With r2SCAN+U, we obtain for monoclinic BaO₁₇V₁₀ (C2/c) a modulus of rigidity (G) of 89.7 GPa, a tensile modulus of 230 GPa, a Poisson's ratio (μ) of 0.28, a calculated density of 5.03 g cm⁻³, a bulk modulus of 175 GPa and a universal anisotropy index (5G_V/GR + KV/KR − 6) of 0.19.
With r2SCAN meta-GGA, we obtain for orthorhombic Ag₅AlLa₆ (Cmmm) a modulus of rigidity (G) of 17.3 GPa, a tensile modulus of 46.9 GPa, a Poisson's ratio (μ) of 0.35, a calculated density of 6.96 g cm⁻³, a bulk modulus of 53.2 GPa and a universal anisotropy index (5G_V/GR + KV/KR − 6) of 0.81.
Calculations on orthorhombic B₅Bi₃O₁₂ (Pnma) with r2SCAN+rVV10 yield a modulus of rigidity (G) of 36.6 GPa, a tensile modulus of 94.8 GPa, a Poisson's ratio (μ) of 0.29, a calculated density of 6.25 g cm⁻³, a bulk modulus of 75.8 GPa and a universal anisotropy index (5G_V/GR + KV/KR − 6) of 0.63.
Calculations on YB2C (Pbam) with r2SCAN meta-GGA yield a modulus of rigidity (G) of 148 GPa, a tensile modulus of 350 GPa, a Poisson's ratio (μ) of 0.18, a calculated density of 4.73 g cm⁻³, a bulk modulus of 179 GPa and a universal anisotropy index (5G_V/GR + KV/KR − 6) of 0.30.
With r2SCAN meta-GGA, we obtain for monoclinic Rh₃Sc₂Zn₂ (C2/m) a modulus of rigidity (G) of 49.6 GPa, a tensile modulus of 132 GPa, a Poisson's ratio (μ) of 0.33, a calculated density of 8.04 g cm⁻³, a bulk modulus of 123 GPa and a universal anisotropy index (5G_V/GR + KV/KR − 6) of 0.58.
Calculations on tetragonal ScSnSr (P4/nmm) with r2SCAN meta-GGA yield a modulus of rigidity (G) of 28.6 GPa, a tensile modulus of 69.8 GPa, a Poisson's ratio (μ) of 0.22, a calculated density of 4.42 g cm⁻³, a bulk modulus of 41.6 GPa and a universal anisotropy index (5G_V/GR + KV/KR − 6) of 0.06.
Calculations on tetragonal Mg₂PdPt₉ (P4/mmm) with r2SCAN meta-GGA yield a modulus of rigidity (G) of 83.6 GPa, a tensile modulus of 223 GPa, a Poisson's ratio (μ) of 0.33, a calculated density of 17.5 g cm⁻³, a bulk modulus of 221 GPa and a universal anisotropy index (5G_V/GR + KV/KR − 6) of 0.40.
With r2SCAN meta-GGA, we obtain for hexagonal CaCu₂Pd₃ (P6/mmm) a modulus of rigidity (G) of 52.9 GPa, a tensile modulus of 139 GPa, a Poisson's ratio (μ) of 0.31, a calculated density of 8.01 g cm⁻³, a bulk modulus of 120 GPa and a universal anisotropy index (5G_V/GR + KV/KR − 6) of 0.06.
Calculations on triclinic K₄O₄Pb (P1̄) with r2SCAN meta-GGA yield a modulus of rigidity (G) of 14.0 GPa, a tensile modulus of 37.0 GPa, a Poisson's ratio (μ) of 0.33, a calculated density of 3.79 g cm⁻³, a bulk modulus of 34.4 GPa and a universal anisotropy index (5G_V/GR + KV/KR − 6) of 0.46.
With r2SCAN meta-GGA, we obtain for Li2AuSn2 (I41/amd) a modulus of rigidity (G) of 24.3 GPa, a tensile modulus of 63.4 GPa, a Poisson's ratio (μ) of 0.31, a calculated density of 7.18 g cm⁻³, a bulk modulus of 54.7 GPa and a universal anisotropy index (5G_V/GR + KV/KR − 6) of 1.1.
With r2SCAN meta-GGA, we obtain for orthorhombic Mg₂RhSr (Cmcm) a modulus of rigidity (G) of 23.2 GPa, a tensile modulus of 58.6 GPa, a Poisson's ratio (μ) of 0.26, a calculated density of 4.06 g cm⁻³, a bulk modulus of 39.9 GPa and a universal anisotropy index (5G_V/GR + KV/KR − 6) of 0.47.
With r2SCAN+rVV10, we obtain for monoclinic aluminum telluride (Cc) a modulus of rigidity (G) of 19.0 GPa, a tensile modulus of 46.9 GPa, a Poisson's ratio (μ) of 0.24, a calculated density of 4.55 g cm⁻³, a bulk modulus of 29.3 GPa and a universal anisotropy index (5G_V/GR + KV/KR − 6) of 0.31. In the lab, Al2Te3 (defect wurtzite) shows a density of 4.5 g/cm³.